[r2SCAN] ZrFe2OsB2 in Cmmm (remark: doubtful: it includes the strain energy of another functional's geometry): alloy formation enthalpy from the P6/mmm parent compounds ZrFe3B2 and ZrOs3B2 = -52.28 meV atom⁻¹